Relaxed structures from a DFT study of interstitial Co in MgZnO2 (Pmc21)

They can include metastable forms and reference structures, such as a clean host or a free molecule. Learned potentials proposed many of the starting structures, and made any amorphous part.

A periodic cell (CoMg16O32Zn16, charge +3), relaxed in r2SCAN with forces of up to 0.20 eV/Å left:
65
Lattice="-6.5291 5.614 5.1527 -6.5291 5.614 -5.1527 -6.5291 -5.614 5.1527" pbc="T T T"
Mg -6.535 4.687 -2.575
O -8.167 3.769 -2.004
O -4.878 3.775 -2.041
O -9.765 6.552 -1.915
Zn -11.505 3.82 -0.051
Mg -3.205 0.978 0.02
Zn -8.169 3.716 -0.042
Zn -4.828 3.817 -0.046
Mg -9.828 6.46 0.041
Zn -11.421 9.389 -0.011
Mg -10.047 1.128 0.194
Mg -6.286 1.131 0.183
O -8.167 1.655 0.463
O -9.809 4.583 0.603
O -6.526 4.581 0.603
O -13.089 4.796 0.563
O -11.419 7.496 0.607
O -13.035 10.336 0.607
O -11.621 1.996 0.654
O -4.712 1.992 0.654
Mg -9.763 -0.926 2.538
Mg -6.562 -0.928 2.537
Mg -13.018 4.673 2.502
Zn -14.695 7.574 2.479
Mg -3.267 -0.927 2.574
Zn -14.694 1.847 2.598
Zn -11.518 1.929 2.635
Zn -8.162 1.87 2.57
Zn -4.815 1.925 2.634
Mg -9.799 4.624 2.58
Mg -6.532 4.623 2.58
Zn -11.325 7.545 2.555
O -8.163 -1.886 3.108
O -4.92 -1.846 3.108
O -9.83 0.959 3.066
O -6.5 0.956 3.072
O -8.166 3.725 3.149
O -13.093 0.939 3.239
O -11.452 3.791 3.196
O -4.879 3.789 3.192
O -9.83 6.502 3.204
O -14.696 3.974 3.333
O -16.13 6.447 3.388
O -13.277 6.442 3.39
Co -14.698 5.625 4.446
Zn -8.166 -1.805 5.113
Mg -9.796 1.029 5.064
Mg -6.535 1.028 5.069
Zn -11.435 3.773 5.144
Zn -8.165 3.797 5.145
Mg -6.595 -4.638 5.17
Mg -13.029 0.846 5.196
Zn -14.693 3.385 5.296
O -16.145 4.792 5.639
O -13.249 4.795 5.636
O -9.773 -0.817 5.713
O -8.166 1.904 5.697
O -8.164 -3.659 5.796
O -14.693 1.633 5.844
O -11.437 1.882 5.762
O -9.823 4.723 5.758
Mg -9.843 -0.942 7.652
Zn -11.501 1.913 7.718
Zn -14.686 1.805 7.824
O -13.02 0.886 8.354

A periodic cell (CoMg16O32Zn16, charge +3, atomic moments summing to 2 μB), relaxed in r2SCAN with forces of up to 0.16 eV/Å left:
65
Lattice="-6.5291 5.614 5.1527 -6.5291 5.614 -5.1527 -6.5291 -5.614 5.1527" pbc="T T T"
Mg -9.795 4.687 -2.565
Mg -6.532 4.695 -2.566
O -4.868 3.778 -2.053
O -8.16 3.776 -1.987
O -9.77 6.548 -1.922
Zn -4.83 3.811 -0.053
Mg -3.217 0.969 0.02
Zn -11.503 3.824 -0.048
Zn -8.161 3.754 -0.014
Mg -9.825 6.471 0.033
Zn -11.441 9.386 -0.02
Mg -6.332 1.131 0.239
Mg -10.025 1.192 0.212
O -8.173 1.768 0.523
O -4.731 1.984 0.641
O -9.82 4.606 0.611
O -6.504 4.603 0.607
O -13.098 4.792 0.559
O -11.423 7.5 0.602
O -13.026 10.339 0.618
O -11.627 2.004 0.667
Mg -6.55 -0.951 2.548
Mg -9.751 -0.919 2.528
Mg -13.023 4.626 2.491
Zn -14.726 7.6 2.474
Zn -11.288 7.557 2.541
Zn -14.697 1.86 2.583
Zn -11.521 1.923 2.647
Zn -8.161 1.891 2.583
Zn -4.818 1.913 2.628
Mg -9.8 4.627 2.584
Mg -6.532 4.632 2.579
O -8.166 -1.889 3.099
O -4.91 -1.862 3.117
O -6.502 0.942 3.068
O -9.827 0.957 3.065
O -13.096 0.938 3.243
O -8.163 3.744 3.168
O -11.448 3.789 3.207
O -4.888 3.777 3.192
O -9.828 6.503 3.204
O -14.708 3.859 3.262
O -13.335 6.407 3.406
O -16.203 6.475 3.359
Co -14.73 5.607 4.405
Zn -8.171 -1.827 5.104
Mg -9.791 1.021 5.061
Mg -6.537 1.021 5.064
Mg -6.587 -4.638 5.169
Mg -13.019 0.859 5.201
Zn -11.42 3.765 5.159
Zn -8.16 3.811 5.154
Zn -14.646 3.375 5.266
O -16.121 4.819 5.598
O -9.769 -0.826 5.704
O -8.163 1.907 5.698
O -13.22 4.772 5.651
O -8.169 -3.679 5.771
O -14.693 1.637 5.846
O -11.423 1.878 5.765
O -9.816 4.72 5.772
Mg -9.857 -0.965 7.637
Zn -11.456 1.882 7.73
Zn -14.673 1.801 7.828
O -13.014 0.888 8.357

A periodic cell (CoMg16O32Zn16, charge +3, atomic moments summing to 3.9 μB), relaxed in r2SCAN:
65
Lattice="-6.5291 5.614 5.1527 -6.5291 5.614 -5.1527 -6.5291 -5.614 5.1527" pbc="T T T"
Mg -6.547 4.693 -2.556
O -4.938 3.725 -2
O -8.18 3.769 -2.002
O -9.715 6.549 -1.88
Zn -11.416 3.759 -0.078
Mg -3.245 0.991 0.002
Zn -8.158 3.707 -0.03
Zn -4.888 3.776 -0.019
Zn -11.476 9.39 0.048
Mg -9.802 6.492 0.08
Mg -9.99 1.003 0.157
O -13.075 4.739 0.403
O -8.143 1.69 0.468
O -11.549 1.943 0.635
O -9.79 4.607 0.612
O -6.546 4.632 0.612
O -11.447 7.47 0.571
O -13.091 10.344 0.628
O -4.731 1.98 0.728
Mg -6.352 1.088 0.935
Mg -12.969 4.532 2.317
Zn -14.797 7.663 2.348
Mg -9.832 -0.987 2.575
Mg -6.57 -1.044 2.64
Mg -3.265 -0.9 2.563
Zn -14.658 1.889 2.618
Zn -11.488 1.888 2.615
Mg -9.802 4.646 2.582
Mg -6.53 4.658 2.582
Zn -11.407 7.496 2.556
Zn -8.274 1.909 2.651
Zn -4.681 1.998 2.734
O -6.503 0.951 2.953
O -8.213 -1.909 3.131
O -4.878 -1.869 3.099
O -9.84 0.905 3.104
O -8.164 3.752 3.143
O -13.151 6.463 3.053
O -13.074 0.942 3.239
O -11.437 3.763 3.17
O -4.884 3.833 3.227
O -9.838 6.517 3.183
O -14.64 3.966 3.269
O -16.132 6.505 3.318
Co -14.331 5.82 4.207
Mg -6.529 1.003 5.005
Zn -8.228 -1.847 5.113
Mg -9.836 0.986 5.079
Zn -11.458 3.784 5.136
Zn -8.186 3.83 5.13
Mg -6.587 -4.631 5.174
Mg -13.046 0.906 5.202
Zn -14.802 3.551 5.294
O -8.175 1.89 5.599
O -9.805 -0.849 5.738
O -16.315 4.713 5.745
O -9.836 4.733 5.747
O -13.199 4.799 5.678
O -8.173 -3.682 5.808
O -14.69 1.758 5.812
O -11.431 1.895 5.761
Mg -9.828 -0.927 7.681
Zn -11.434 1.87 7.727
Zn -14.695 1.8 7.794
O -13.021 0.914 8.355

A periodic cell (CoMg16O32Zn16, charge +1, atomic moments summing to 2 μB), relaxed in r2SCAN with forces of up to 0.12 eV/Å left:
65
Lattice="-6.5291 5.614 5.1527 -6.5291 5.614 -5.1527 -6.5291 -5.614 5.1527" pbc="T T T"
Mg -6.48 4.714 -2.687
O -8.118 3.772 -2.138
O -4.92 3.779 -2.007
O -9.791 6.517 -1.965
Zn -7.807 3.738 -0.269
Mg -9.801 0.772 -0.142
Zn -11.621 3.847 -0.132
Mg -6.514 0.913 -0.01
Mg -3.259 1.025 0.05
Zn -4.852 3.729 -0.036
Mg -9.827 6.599 0.014
Zn -11.447 9.341 -0.047
O -11.33 1.884 0.539
O -13.038 10.36 0.525
O -8.199 1.744 0.577
O -4.929 1.873 0.6
O -13.149 4.726 0.615
O -6.463 4.724 0.597
O -11.461 7.497 0.583
O -10.061 4.833 0.792
Co -9.593 3.039 0.949
Mg -6.556 -0.944 2.532
Mg -3.265 -0.941 2.518
Zn -14.689 7.459 2.505
Mg -9.796 -0.96 2.563
Zn -14.689 1.873 2.588
Zn -11.415 1.894 2.616
Zn -4.893 1.87 2.584
Mg -13.082 4.667 2.584
Mg -6.534 4.684 2.577
Zn -11.45 7.512 2.563
Zn -8.131 1.859 2.695
Mg -9.85 4.792 2.805
O -8.159 -1.853 3.144
O -4.904 -1.845 3.097
O -4.904 3.755 3.13
O -16.315 6.5 3.081
O -13.043 0.93 3.155
O -9.794 0.913 3.176
O -6.512 0.908 3.183
O -14.709 3.75 3.162
O -11.466 3.764 3.207
O -8.177 3.789 3.151
O -13.075 6.551 3.178
O -9.807 6.662 3.25
Mg -6.506 -4.609 5.13
Zn -8.194 -1.876 5.116
Mg -13.044 0.979 5.128
Mg -9.802 0.954 5.15
Zn -14.697 3.699 5.141
Mg -6.545 0.971 5.153
Zn -11.446 3.747 5.185
Zn -8.146 3.782 5.152
O -9.796 -0.92 5.714
O -14.691 1.826 5.733
O -11.422 1.869 5.724
O -8.174 1.894 5.685
O -16.338 4.618 5.749
O -13.087 4.681 5.738
O -9.799 4.735 5.695
O -8.131 -3.732 5.757
Mg -9.799 -0.997 7.663
Zn -14.685 1.879 7.718
Zn -11.424 1.863 7.698
O -13.048 0.945 8.322

A periodic cell (CoMg16O32Zn16, charge -1), relaxed in r2SCAN with forces of up to 0.18 eV/Å left:
65
Lattice="-6.5291 5.614 5.1527 -6.5291 5.614 -5.1527 -6.5291 -5.614 5.1527" pbc="T T T"
Mg -6.398 4.74 -2.65
Mg -9.771 4.641 -2.499
O -8.023 3.82 -2.131
O -4.867 3.722 -1.997
O -9.807 6.531 -1.938
Zn -7.692 4.007 -0.182
Mg -9.921 0.784 -0.086
Zn -11.567 3.72 -0.066
Mg -6.576 0.913 0.013
Zn -4.783 3.701 -0.025
Mg -9.84 6.565 0.038
Zn -11.473 9.308 -0.036
Mg -3.295 0.945 0.051
O -8.285 1.508 0.625
O -11.49 1.79 0.591
O -4.943 1.84 0.605
O -13.142 4.676 0.614
O -6.193 4.892 0.614
O -11.48 7.471 0.596
O -13.021 10.331 0.576
Co -9.392 3.074 0.727
O -10.171 4.834 0.779
Mg -9.776 -0.965 2.571
Mg -6.575 -0.926 2.569
Zn -14.68 1.845 2.607
Zn -4.943 1.829 2.604
Zn -11.312 1.939 2.573
Zn -8.25 1.94 2.609
Mg -13.066 4.645 2.584
Mg -6.528 4.667 2.555
Zn -11.441 7.449 2.578
Mg -9.806 4.645 2.693
Zn -14.707 7.49 2.655
O -8.163 -1.9 3.146
O -4.943 -1.839 3.114
O -4.904 3.722 3.142
O -16.352 6.465 3.114
O -6.591 0.93 3.207
O -13.009 0.966 3.17
O -14.697 3.73 3.182
O -13.068 6.515 3.199
O -9.806 6.547 3.245
O -9.815 0.849 3.282
O -11.473 3.773 3.274
O -8.114 3.815 3.313
Mg -6.591 -4.673 5.137
Zn -8.169 -1.92 5.126
Mg -12.982 1.087 5.126
Mg -9.793 0.931 5.232
Mg -6.574 0.936 5.178
Zn -14.706 3.73 5.163
Zn -11.41 3.789 5.232
Zn -8.154 3.741 5.269
O -14.694 1.83 5.729
O -8.195 -3.775 5.77
O -9.736 -0.958 5.762
O -11.374 1.925 5.778
O -8.172 1.852 5.811
O -16.375 4.584 5.759
O -13.086 4.67 5.773
O -9.788 4.72 5.835
Mg -9.795 -1.02 7.701
Zn -14.713 1.831 7.718
Zn -11.438 1.872 7.742
O -13.069 0.927 8.334

A periodic cell (CoMg16O32Zn16, atomic moments summing to 1 μB), relaxed in r2SCAN with forces of up to 0.24 eV/Å left:
65
Lattice="-6.5291 5.614 5.1527 -6.5291 5.614 -5.1527 -6.5291 -5.614 5.1527" pbc="T T T"
Mg -6.392 4.746 -2.732
Mg -9.786 4.648 -2.555
O -8.03 3.817 -2.232
O -4.893 3.745 -1.981
O -9.816 6.511 -1.932
Zn -7.593 4.043 -0.37
Mg -9.949 0.777 -0.046
Mg -6.587 0.916 0.034
Zn -11.551 3.694 -0.022
Zn -4.778 3.713 -0.003
Mg -13.09 6.541 0.035
Mg -9.834 6.557 0.041
Zn -11.454 9.281 -0.042
Mg -3.308 0.972 0.051
O -13.026 10.323 0.503
O -11.518 1.789 0.607
O -4.961 1.853 0.611
O -13.106 4.676 0.637
O -6.235 4.876 0.633
O -11.469 7.449 0.618
O -8.302 1.546 0.681
Co -9.221 3.134 0.699
O -10.047 4.773 0.776
Mg -9.78 -0.967 2.594
Mg -6.552 -0.952 2.588
Zn -14.705 1.847 2.616
Zn -4.931 1.833 2.607
Zn -11.391 1.898 2.591
Mg -13.078 4.648 2.607
Mg -6.526 4.665 2.581
Zn -14.713 7.468 2.615
Zn -11.459 7.469 2.6
Zn -8.211 1.884 2.689
Mg -9.825 4.682 2.746
O -4.898 3.721 3.142
O -8.161 -1.883 3.174
O -4.914 -1.855 3.159
O -13.05 0.93 3.191
O -6.565 0.909 3.217
O -14.704 3.73 3.193
O -11.468 3.75 3.241
O -16.35 6.484 3.154
O -13.084 6.522 3.22
O -9.812 6.573 3.243
O -9.833 0.879 3.255
O -8.142 3.786 3.26
Mg -6.614 -4.662 5.115
Mg -12.995 1.086 5.15
Zn -8.154 -1.903 5.154
Mg -9.806 0.939 5.213
Zn -14.717 3.724 5.173
Zn -8.168 3.737 5.236
Zn -11.437 3.781 5.212
O -14.703 1.828 5.739
O -8.204 -3.765 5.78
O -9.735 -0.938 5.768
O -8.175 1.848 5.774
O -11.381 1.926 5.779
O -16.381 4.58 5.783
O -13.093 4.669 5.785
O -9.806 4.723 5.779
Mg -9.794 -1.001 7.714
Zn -14.714 1.859 7.722
Zn -11.439 1.868 7.743
O -13.078 0.934 8.319

A periodic cell (CoMg16O32Zn16, charge +2, atomic moments summing to 2.9 μB), relaxed in r2SCAN with forces of up to 0.15 eV/Å left:
65
Lattice="-6.5291 5.614 5.1527 -6.5291 5.614 -5.1527 -6.5291 -5.614 5.1527" pbc="T T T"
Mg -6.567 4.636 -2.664
O -8.189 3.726 -2.066
O -4.921 3.841 -2.018
O -9.794 6.481 -1.979
Mg -9.79 0.845 -0.143
Zn -11.518 3.816 -0.143
Zn -8.076 3.804 -0.133
Mg -6.547 0.99 -0.035
Mg -3.261 1.071 0.048
Zn -4.907 3.771 -0.036
Mg -9.794 6.54 -0.003
Mg -13.018 6.558 0.038
Zn -11.411 9.338 -0.029
O -13.06 10.329 0.517
O -11.328 1.909 0.623
O -8.246 1.896 0.615
O -4.939 1.901 0.596
O -13.056 4.694 0.607
O -6.538 4.689 0.615
O -11.401 7.47 0.594
O -9.8 4.618 0.702
Co -9.804 2.805 1.656
Mg -6.496 -0.976 2.494
Mg -3.263 -0.96 2.461
Mg -9.798 -0.911 2.54
Zn -14.694 7.462 2.489
Zn -14.752 1.891 2.574
Zn -4.836 1.89 2.572
Mg -13.051 4.662 2.567
Mg -6.542 4.665 2.575
Zn -11.454 7.579 2.568
Zn -7.915 1.758 2.705
Zn -11.671 1.758 2.756
Mg -9.797 4.946 2.773
O -11.341 3.719 3.049
O -8.257 3.716 3.042
O -4.87 -1.888 3.079
O -8.144 -1.771 3.134
O -9.793 1.048 3.065
O -14.688 3.761 3.141
O -4.903 3.76 3.14
O -16.323 6.516 3.076
O -13.06 6.552 3.147
O -13.206 0.834 3.224
O -6.388 0.84 3.221
O -9.793 6.758 3.247
Mg -6.501 -4.62 5.124
Zn -8.158 -1.844 5.115
Mg -9.789 0.973 5.093
Zn -14.707 3.723 5.126
Zn -11.435 3.763 5.11
Zn -8.156 3.758 5.101
Mg -13.105 0.935 5.196
O -11.441 1.874 5.633
O -8.148 1.877 5.645
O -9.794 4.743 5.618
O -9.796 -0.895 5.677
O -14.717 1.855 5.749
O -16.324 4.677 5.731
O -13.06 4.715 5.676
O -8.114 -3.712 5.75
Mg -9.796 -0.976 7.647
Zn -11.42 1.846 7.636
Zn -14.663 1.966 7.724
O -13.053 0.944 8.303

A periodic cell (CoMg16O32Zn16, charge +4, atomic moments summing to 1 μB), relaxed in r2SCAN with forces of up to 0.16 eV/Å left:
65
Lattice="-6.5291 5.614 5.1527 -6.5291 5.614 -5.1527 -6.5291 -5.614 5.1527" pbc="T T T"
Mg -6.521 4.597 -2.689
O -8.159 3.734 -2.052
O -4.877 3.746 -1.99
O -9.759 6.437 -2.029
Zn -11.597 3.668 -0.057
Zn -8.158 3.661 -0.136
Zn -4.719 3.668 -0.059
Mg -9.847 6.564 -0.098
Mg -3.224 0.935 -0.037
Mg -9.795 0.954 -0.008
Mg -6.523 0.953 -0.009
Zn -11.316 9.311 0.05
O -11.453 1.851 0.525
O -4.865 1.851 0.524
O -13.019 10.272 0.456
O -8.159 1.88 0.568
O -13.028 4.752 0.612
O -11.394 7.449 0.611
O -9.538 4.817 0.852
O -6.776 4.815 0.85
Co -8.156 5.604 1.881
Mg -3.267 -1.016 2.463
Zn -14.684 1.82 2.522
Zn -11.501 1.809 2.519
Zn -4.814 1.807 2.517
Zn -8.158 1.91 2.522
Mg -9.819 -0.818 2.608
Mg -6.498 -0.818 2.61
Mg -16.253 4.658 2.577
Mg -13.121 4.658 2.578
Zn -14.686 7.45 2.557
Zn -11.435 7.472 2.551
Mg -10.065 4.488 2.805
Mg -6.253 4.487 2.803
O -8.159 4.008 3.032
O -9.592 6.436 3.049
O -13.084 0.821 3.125
O -4.909 -1.868 3.164
O -9.794 1.062 3.167
O -6.521 1.063 3.167
O -11.64 3.623 3.227
O -4.677 3.623 3.226
O -14.687 3.673 3.2
O -16.34 6.525 3.176
O -13.034 6.525 3.176
O -8.158 -1.625 3.255
Mg -6.564 -4.679 5.117
Mg -12.998 0.949 5.056
Mg -9.792 1.014 5.144
Mg -6.523 1.015 5.144
Zn -14.687 3.867 5.122
Zn -8.158 -1.791 5.237
Zn -11.532 3.694 5.205
Zn -8.16 3.747 5.161
O -9.83 4.659 5.608
O -8.159 -3.71 5.671
O -8.158 1.903 5.721
O -9.818 -0.862 5.763
O -11.451 1.833 5.765
O -16.284 4.703 5.807
O -13.091 4.703 5.809
O -14.687 1.575 5.942
Zn -11.41 1.859 7.704
Zn -14.688 2.247 7.863
O -13.253 0.822 8.203

A periodic cell (CoMg16O32Zn16, charge +4, atomic moments summing to 2.9 μB), relaxed in r2SCAN with forces of up to 0.21 eV/Å left:
65
Lattice="-6.5291 5.614 5.1527 -6.5291 5.614 -5.1527 -6.5291 -5.614 5.1527" pbc="T T T"
Mg -9.796 4.686 -2.563
Mg -6.532 4.689 -2.56
O -4.864 3.781 -2.055
O -8.164 3.758 -1.98
O -9.759 6.545 -1.926
Zn -11.51 3.827 -0.051
Zn -4.824 3.813 -0.057
Mg -3.216 0.968 0.024
Zn -8.164 3.756 -0.007
Mg -9.824 6.457 0.024
Zn -11.461 9.388 -0.025
Mg -10.014 1.219 0.253
Mg -6.336 1.174 0.291
O -8.172 1.794 0.552
O -4.717 1.994 0.649
O -9.826 4.598 0.607
O -6.503 4.591 0.606
O -13.102 4.799 0.551
O -11.411 7.507 0.59
O -13.031 10.334 0.624
O -11.632 2.01 0.661
Mg -13.031 4.604 2.475
Zn -14.721 7.609 2.46
Zn -11.213 7.587 2.512
Mg -9.747 -0.91 2.552
Mg -6.566 -0.929 2.556
Zn -14.693 1.851 2.569
Zn -11.531 1.925 2.641
Zn -8.163 1.918 2.595
Zn -4.797 1.921 2.635
Mg -9.803 4.623 2.579
Mg -6.528 4.623 2.577
O -6.499 0.963 3.049
O -8.163 -1.895 3.092
O -4.922 -1.85 3.109
O -9.829 0.973 3.05
O -13.097 0.934 3.236
O -11.456 3.792 3.206
O -8.164 3.76 3.183
O -4.876 3.786 3.199
O -9.821 6.492 3.209
O -14.707 3.835 3.266
O -16.108 6.402 3.412
O -13.377 6.374 3.445
Co -14.716 5.595 4.43
Zn -8.168 -1.831 5.098
Mg -9.796 1.023 5.051
Mg -6.53 1.027 5.051
Zn -11.406 3.762 5.143
Mg -6.588 -4.642 5.175
Mg -13.022 0.839 5.188
Zn -14.668 3.333 5.233
Zn -8.165 3.814 5.156
O -16.083 4.827 5.604
O -13.282 4.791 5.624
O -9.763 -0.82 5.69
O -8.163 1.901 5.704
O -8.168 -3.677 5.765
O -11.435 1.882 5.756
O -9.826 4.715 5.775
O -14.69 1.621 5.855
Mg -9.843 -0.995 7.613
Zn -11.564 1.933 7.693
Zn -14.676 1.795 7.837
O -13.015 0.877 8.362

A periodic cell (CoMg16O32Zn16, charge +2, atomic moments summing to 2.9 μB), relaxed in r2SCAN:
65
Lattice="-6.5291 5.614 5.1527 -6.5291 5.614 -5.1527 -6.5291 -5.614 5.1527" pbc="T T T"
Mg -6.513 4.554 -2.622
Mg -9.771 4.613 -2.494
O -4.87 3.717 -1.963
O -9.806 6.528 -2.012
O -8.138 3.719 -1.931
Zn -4.925 3.683 0.02
Zn -11.394 3.76 0.037
Mg -9.772 6.575 -0.004
Zn -11.414 9.344 0.012
Mg -13.001 0.916 0.118
Mg -9.769 0.932 0.054
Mg -6.566 0.881 0.066
Zn -8.149 3.699 0.055
Mg -13.063 6.649 0.091
Mg -3.401 0.853 0.228
O -8.161 1.826 0.649
O -11.389 1.876 0.572
O -13.035 4.731 0.567
O -9.776 4.711 0.617
O -6.526 4.677 0.617
O -11.383 7.476 0.645
O -13.065 10.259 0.577
O -4.983 1.834 0.678
Zn -11.378 1.845 2.548
Mg -13.032 4.647 2.541
Mg -9.768 -0.983 2.61
Zn -14.697 1.839 2.578
Zn -8.192 1.913 2.623
Zn -4.913 1.945 2.648
Mg -9.823 4.636 2.587
Mg -6.548 4.702 2.588
Zn -14.655 7.463 2.628
Zn -11.46 7.456 2.623
Mg -6.47 -0.761 2.778
O -13.045 0.857 2.991
O -14.691 3.744 3.028
O -8.06 -1.92 3.143
O -4.921 -1.877 3.188
O -9.794 0.898 3.228
O -11.446 3.704 3.186
O -8.179 3.798 3.185
O -4.903 3.82 3.189
O -16.26 6.477 3.239
O -13.063 6.47 3.243
O -6.544 1.057 3.29
O -9.948 6.428 3.37
Mg -13.047 0.806 4.938
Zn -14.806 3.816 4.966
Zn -11.409 3.741 5.144
Mg -9.847 0.974 5.196
Zn -8.184 3.721 5.161
Zn -8.159 -1.783 5.262
O -14.604 1.883 5.5
O -8.204 -3.77 5.608
O -9.829 -0.92 5.727
O -11.582 1.849 5.834
O -8.213 1.855 5.804
O -16.318 4.679 5.793
O -13.108 4.553 5.909
O -9.818 4.6 5.853
Zn -13.442 2.6 6.84
Mg -9.816 -0.956 7.687
Zn -11.254 1.849 7.871
O -13.07 1.022 8.357
Co -14.882 1.762 8.636

A periodic cell (CoMg16O32Zn16, charge +1, atomic moments summing to 2 μB), relaxed in r2SCAN with forces of up to 0.33 eV/Å left:
65
Lattice="-6.5291 5.614 5.1527 -6.5291 5.614 -5.1527 -6.5291 -5.614 5.1527" pbc="T T T"
Mg -6.499 4.569 -2.62
Mg -9.785 4.678 -2.574
O -4.879 3.721 -1.974
O -8.157 3.752 -2.011
O -10.045 6.443 -1.74
Mg -3.237 0.944 -0.079
Mg -9.751 0.949 -0.019
Mg -6.485 0.961 0
Zn -11.429 3.707 -0.008
Zn -8.16 3.702 -0.033
Zn -4.879 3.739 -0.004
Mg -13.082 6.575 0.021
Zn -11.386 9.319 -0.019
Mg -9.925 6.432 0.248
O -11.412 1.812 0.523
O -13.015 10.296 0.539
O -8.126 1.831 0.583
O -4.834 1.851 0.585
O -6.53 4.641 0.569
O -13.047 4.69 0.603
O -11.484 7.486 0.649
O -9.787 4.566 0.677
Co -13.825 1.489 1.871
Zn -11.328 1.909 2.521
Mg -6.528 4.571 2.512
Mg -9.814 -0.948 2.603
Mg -6.495 -0.937 2.623
Zn -4.988 1.848 2.556
Zn -8.162 1.86 2.562
Mg -13.075 4.644 2.582
Mg -9.78 4.591 2.63
Zn -14.688 7.475 2.584
Zn -11.46 7.47 2.618
O -8.153 -1.87 3.092
O -4.861 3.735 3.138
O -9.778 6.506 3.082
O -4.882 -1.864 3.168
O -9.783 0.922 3.167
O -6.572 0.918 3.212
O -11.443 3.745 3.18
O -8.14 3.724 3.186
O -13.066 6.515 3.196
O -16.347 6.576 3.175
O -12.94 0.828 3.255
O -14.766 3.971 3.319
Zn -15.291 2.18 3.464
Mg -6.368 -4.776 4.844
Zn -8.134 -1.814 5.089
Mg -9.79 0.972 5.125
Mg -13.046 0.919 5.232
Zn -8.146 3.733 5.169
Zn -11.404 3.752 5.163
Zn -14.657 3.922 5.344
O -8.05 -3.775 5.437
O -14.761 1.882 5.577
O -9.765 -0.914 5.718
O -11.417 1.87 5.7
O -9.77 4.723 5.748
O -8.178 1.86 5.757
O -16.36 4.718 5.799
O -12.985 4.731 5.818
Mg -9.835 -0.859 7.679
Zn -14.699 1.876 7.668
Zn -11.382 1.924 7.66
O -13.044 0.883 8.076

A periodic cell (CoMg16O32Zn16, charge +1, atomic moments summing to 2 μB), relaxed in r2SCAN with forces of up to 0.14 eV/Å left:
65
Lattice="-6.5291 5.614 5.1527 -6.5291 5.614 -5.1527 -6.5291 -5.614 5.1527" pbc="T T T"
Mg -9.827 4.605 -2.487
Mg -6.561 4.672 -2.538
O -4.885 3.83 -1.954
O -9.828 6.514 -1.993
O -8.167 3.753 -1.924
Co -3.297 2.747 -1.386
Mg -9.823 1.023 -0.012
Mg -6.566 0.964 0.049
Mg -9.826 6.57 -0.019
Zn -11.456 9.389 0.012
Mg -13.081 0.962 0.051
Zn -11.446 3.756 0.055
Zn -8.192 3.756 0.056
Mg -3.297 0.82 0.24
Zn -4.963 3.79 0.171
O -11.455 1.878 0.626
O -8.192 1.879 0.628
O -4.925 1.859 0.624
O -9.82 4.725 0.65
O -11.456 7.484 0.566
O -13.078 10.313 0.647
O -13.061 4.726 0.662
O -6.582 4.729 0.666
Mg -9.825 -0.763 2.47
Zn -11.59 7.418 2.487
Mg -6.559 -0.939 2.609
Zn -14.713 1.871 2.624
Zn -11.473 1.903 2.609
Zn -8.185 1.91 2.61
Zn -4.941 1.876 2.622
Mg -9.827 4.638 2.626
Mg -16.352 4.692 2.645
Mg -13.089 4.667 2.632
Mg -6.561 4.666 2.635
Zn -14.733 7.507 2.594
O -4.957 -1.863 3.227
O -8.234 -1.787 3.197
O -13.087 0.925 3.195
O -6.569 0.928 3.194
O -9.826 1.003 3.222
O -14.722 3.753 3.178
O -11.467 3.768 3.211
O -8.185 3.774 3.215
O -4.925 3.758 3.18
O -13.117 6.538 3.229
O -16.355 6.572 3.192
O -9.83 6.455 3.343
Mg -13.079 0.957 5.147
Mg -6.573 0.957 5.149
Mg -9.823 0.98 5.191
Zn -11.474 3.723 5.192
Zn -8.175 3.738 5.198
Zn -14.711 3.768 5.163
Zn -8.149 -1.828 5.319
O -14.724 1.865 5.723
O -16.348 4.749 5.693
O -8.195 -3.756 5.777
O -9.82 -0.885 5.821
O -11.475 1.849 5.774
O -8.175 1.859 5.773
O -13.093 4.699 5.794
O -9.828 4.579 5.864
Zn -14.592 1.797 7.643
Zn -11.451 1.889 7.747
O -13.064 0.921 8.385

A periodic cell (CoMg16O32Zn16, atomic moments summing to 1.1 μB), relaxed in r2SCAN with forces of up to 0.15 eV/Å left:
65
Lattice="-6.5291 5.614 5.1527 -6.5291 5.614 -5.1527 -6.5291 -5.614 5.1527" pbc="T T T"
Mg -6.507 4.554 -2.661
O -9.809 6.414 -2.064
O -8.145 3.722 -2
O -4.932 3.678 -1.953
Mg -9.812 6.52 -0.064
Mg -3.281 0.897 -0.049
Mg -9.82 1.013 -0.012
Mg -6.465 1.013 -0.014
Zn -11.364 3.731 0.021
Zn -4.921 3.733 0.015
Zn -8.147 3.753 -0.014
Mg -13.045 6.658 0.032
Zn -11.289 9.358 -0.03
O -13.023 4.735 0.454
O -13.017 10.256 0.532
O -8.143 1.847 0.555
O -11.449 1.879 0.591
O -4.835 1.882 0.584
O -9.767 4.683 0.61
O -6.521 4.679 0.611
O -11.381 7.485 0.58
O -9.952 -0.72 0.868
O -6.335 -0.716 0.872
Zn -14.681 1.609 2.33
Mg -3.253 -1.059 2.49
Mg -13.008 4.656 2.458
Zn -11.435 1.871 2.575
Zn -8.146 1.873 2.551
Zn -4.859 1.881 2.566
Mg -9.771 4.645 2.575
Mg -6.514 4.649 2.576
Zn -14.668 7.446 2.621
Zn -11.388 7.449 2.55
O -14.666 3.699 2.685
Mg -9.9 -0.87 2.838
Mg -6.388 -0.866 2.838
O -8.144 -1.807 3.036
O -13.02 0.798 3.097
O -11.423 3.762 3.135
O -8.142 3.751 3.131
O -4.858 3.77 3.133
O -4.826 -1.93 3.206
O -9.781 1.023 3.245
O -6.506 1.029 3.243
O -16.311 6.484 3.171
O -13.026 6.486 3.169
O -9.773 6.516 3.153
Co -14.66 2.857 4.294
Mg -6.475 -4.715 5.107
Mg -12.994 0.904 5.099
Zn -11.533 3.743 5.127
Zn -8.144 3.741 5.103
Zn -8.138 -1.883 5.163
Mg -9.763 1.043 5.187
O -8.144 -3.807 5.56
O -9.786 -0.882 5.602
O -11.424 1.867 5.74
O -9.799 4.64 5.684
O -14.67 1.723 5.758
O -8.139 1.893 5.798
Zn -14.674 4.288 6.012
Mg -9.797 -0.959 7.607
Zn -14.672 1.84 7.75
Zn -11.423 1.843 7.711
O -13.037 0.904 8.31
